DFT results

Compound & Symmetry & Method & Result \\
\hline
PbInIO$_6$ & P312, #149 & r2SCAN & theoretical smallest direct band-gap energy E$_g$,dir 2.60 eV; theoretical band gap in the presence of spin-orbit coupling 2.16 eV \\
Y$_2$ZnO$_4$ & Fd$\bar{3}$m, #227 & HSE06 & theoretical smallest direct band-gap energy E$_g$,dir 4.25 eV; theoretical band gap in the presence of spin-orbit coupling 4.24 eV \\
Zr$_4$Co$_2$In$_4$Sn & P2/m, #10 & r2SCAN & volume dependence of the magnetic moment, ∂ln m/∂ln V 1.45; bulk modulus (K) 101 GPa \\
In$_6$GaBi$_2$ & Amm2, #38 & r2SCAN+rVV10 & ρλ product along the least favorable axis 15.8 ×10⁻¹⁶ Ω m² \\
Cu2NiTi3S8 & R-3m & r2SCAN & electronic density of states at the Fermi level N(E$_F$) 0.075 per eV per atom \\
Mn4SnS8 & R-3m & r2SCAN & elastic stiffness C11 105 GPa; elastic stiffness C12 28.5 GPa; elastic stiffness C13 20.9 GPa; elastic stiffness C33 49.9 GPa; elastic stiffness C44 24.8 GPa; elastic stiffness C14 -2.7 GPa \\
Hf$_{12}$TiAl$_3$ & P4/mmm, #123 & r2SCAN & R at λ = 450 nm 56 %; R at λ = 550 nm 58 %; R at λ = 633 nm 59 %; R at λ = 650 nm 60 % \\
Fe2WAl & P4/mmm & r2SCAN & average iron spin moment with its induced spin polarisation included 1.75 μ_B \\
Ca$_2$Rh$_3$Ir$_2$B$_4$ & Fmmm, #69 & r2SCAN & number of 4d electrons per rhodium atom in filled states 8.3; Rh 4d-band center vs. E$_F$ (occupied states) -3.34 eV; number of 5d electrons per iridium atom in filled states 8.0; Ir 5d-band center vs. E$_F$ (occupied states) -3.27 eV; number of 2p electrons per boron atom in filled states 2.5; B 2p-band center vs. E$_F$ (occupied states) -4.12 eV \\
AuCa$_{4}$N$_{2}$ & Cmcm & r2SCAN & L* 63; redness (a*) 0.00; CIE b* -7; C* 7 \\
Tl$_3$Er$_2$TmTe$_6$ & C2/m, #12 & r2SCAN+rVV10 shifted to the HSE06 gap & static refractive index n(0) 3.01; electronic contribution to the dielectric constant 9.03; refractive index at 589 nm 3.47; Δn(λ → ∞) 0.091; Δn at 589 nm 0.095; photon energy at which the direct absorption coefficient reaches 1 μm⁻¹ 2.44 eV \\
Na$_2$HfCl$_6$ & R$\bar{3}$, #148 & r2SCAN+rVV10 shifted to the HSE06 gap & photon energy at which the direct absorption coefficient reaches 1 μm⁻¹ 5.61 eV; theoretical blueshift of the absorption onset from the bandgap 0.09 eV; photon energy at which the direct absorption coefficient reaches 10 μm⁻¹ 5.75 eV; 589 nm absorption coefficient due to k-conserving transitions 0.00 per μm; photovoltaic efficiency limit of a 0.5 μm film from direct optical transitions 0.0 % \\